Calculated properties

At the r2SCAN molecular dynamics level, one impact of a neutral 25 eV Ar atom on hydrogen-terminated silicon (111) surface with one H on each topmost atom (incident along the normal, on a line that passes 1.72 Å from H 1.5 Å above the top and 1.72 Å from Si at the top, slab at 0 K, depths below the host's highest atom, negative above it) (remark: one trajectory, not a mean) shows a projectile d_NN (t = 1.2 fs) of 2.97 angstrom, a projectile d_NN (t = 7.1 fs) of 2.49 angstrom, a projectile d_NN (t = 13 fs) of 2.15 angstrom, a projectile d_NN (t = 19 fs) of 2.17 angstrom, a projectile d_NN (t = 25.1 fs) of 2.26 angstrom and a projectile d_NN (t = 31.4 fs) of 2.06 angstrom.
At the r2SCAN molecular dynamics level, one impact of a neutral 50 eV Ar atom on β-Si₃N₄(0001) surface with 6.0 OH/nm² and 6.0 NH/nm² (incident along the normal, aimed at a point 0.1 Å from the highest Si atom, on a line that passes 0.96 Å from O 1.2 Å above the top and 1.84 Å from H 1.1 Å above the top, slab at 0 K, depths below the host's highest atom, negative above it) (remark: one trajectory, not a mean) shows a projectile d_NN (t = 0.8 fs) of 3.31 angstrom, a projectile d_NN (t = 5 fs) of 2.70 angstrom, a projectile d_NN (t = 9.2 fs) of 2.12 angstrom, a projectile d_NN (t = 13.4 fs) of 1.67 angstrom, a projectile d_NN (t = 18.9 fs) of 1.67 angstrom and a projectile d_NN (t = 25.7 fs) of 1.51 angstrom.
At the r2SCAN molecular dynamics level, one impact of a neutral 25 eV He atom on pristine W(100) (incident along the normal, on a line that passes 1.21 Å from W at the top and 1.58 Å from W at the top, slab at 0 K, depths below the host's highest atom, negative above it) (remark: one trajectory, not a mean) shows a projectile d_NN (t = 12.8 fs) of 1.37 angstrom, a projectile d_NN (t = 15.2 fs) of 1.41 angstrom, a projectile d_NN (t = 54.7 fs) of 1.49 angstrom, a projectile d_NN (t = 69.3 fs) of 1.09 angstrom, a projectile d_NN (t = 106.1 fs) of 1.62 angstrom and a projectile d_NN (t = 210.7 fs) of 1.55 angstrom.
According to r2SCAN molecular dynamics, one impact of a neutral 25 eV Ar atom on α-cristobalite SiO₂ (101) with 4.9 Q3 silanols/nm², after 2.5 HCl/nm² was added (incident along the normal, aimed at a point 0.1 Å from the highest Si atom, on a line that passes 1.16 Å from H 0.5 Å above the top and 0.81 Å from O 0.1 Å below the top, slab at 0 K, depths below the host's highest atom, negative above it) (remark: one trajectory, not a mean) has a projectile d_NN (t = 1.2 fs) of 3.59 angstrom, a projectile d_NN (t = 7.1 fs) of 2.98 angstrom, a projectile d_NN (t = 13 fs) of 2.40 angstrom, a projectile d_NN (t = 19 fs) of 1.93 angstrom, a projectile d_NN (t = 26.3 fs) of 1.73 angstrom and a projectile d_NN (t = 27.6 fs) of 1.73 angstrom.